{"formula": "PtCu3Al3", "sg": "R3m", "case": "substitutional zinc impurity at the aluminum site (ZnAl) (next to 9 Al and 3 Pt), 1/12 substitution", "xc": "GAM", "average DOS within approximately ±0.4 eV of the Fermi level [states/eV per atom]": 0.340}
{"formula": "InGeS3", "sg": "P-31m", "case": "2D form, 1L", "xc": "MS0", "IP [eV]": 6.57}
{"formula": "RbAg2Cl3(100)", "sg": "Immm", "case": "film 8.5 angstroms in thickness", "xc": "SCAN+rVV10", "conduction band minimum below the vacuum level [eV]": 3.40}
{"formula": "AsP3", "sg": "R3m", "xc": "HSE06+D3(BJ)", "computed bandgap energy [eV]": 0.00}
{"formula": "AuAlS2", "sg": "P2/c", "xc": "PBEsol", "V/N [Å3/atom]": 18.4}
{"formula": "TiSi5C6", "sg": "R3", "case": "neutral C vacancy (site 1 of 4), 48-atom cell", "xc": "LDA", "computed max. energy gap near EF [eV]": 0.800, "computed E_gap (HOMO-LUMO) [eV]": 0.326}
{"formula": "NbMo2SSe5", "case": "neutral niobium-on-molybdenum antisite defect (NbMo) (next to 6 Se) in a sheet, 27 atoms per supercell", "xc": "PBEsol", "remark": "doubtful", "work function Φ [eV]": 5.49}
{"formula": "BaMgPF", "sg": "P4/nmm", "case": "(100) surface, 8.6 Å film", "xc": "HISS+SOC", "computed bandgap energy [eV]": 2.20}
{"formula": "Fr3HF2", "sg": "P-3m1", "xc": "HSE06", "computed bandgap energy [eV]": 3.51}
{"formula": "W2CoPt", "sg": "I4/mmm", "xc": "HSE03+SOC", "average DOS within approximately ±0.2 eV of the Fermi level [states/eV per atom]": 0.517, "Fermi velocity averaged over the Fermi surface [10⁵ m/s]": 5.692}
{"formula": "Ca2CdAsSb(100)", "sg": "Cmc21", "case": "film 6.6 angstroms in thickness", "xc": "HSE06", "mean distance to the closest neighbouring atom [angstrom]": 2.803, "film thickness (nucleus to nucleus) [angstrom]": 5.054, "shortest interatomic distance d_min [angstrom]": 2.620}
{"formula": "Mo2SiGe3", "sg": "Cm", "xc": "HSE12", "computed bandgap energy [eV]": 0.00}
{"formula": "CaNi2Ga2(100)", "sg": "P4/nmm", "case": "film 4.1 angstroms in thickness", "xc": "WC", "remark": "doubtful", "average DOS within approximately ±0.2 eV of the Fermi level [states/eV per atom]": 0.411}
{"formula": "Y4AgSeS2", "sg": "P2/m", "case": "neutral Se-on-Ag antisite, 32-atom cell, from the pure elements", "xc": "MACE-MPA-0 (machine-learned potential)", "E_f [eV]": -3.41}
{"formula": "TaSiTe", "sg": "P4/nmm", "case": "2D form, 2L", "xc": "optB88-vdW", "average DOS within approximately ±0.2 eV of the Fermi level [states/eV per atom]": 0.419}
{"formula": "CsLiPbSe2", "case": "(001) surface slab, film thickness ~10 Å, plane indexed on the ordered lattice", "xc": "HSE06", "IP [eV]": 4.11}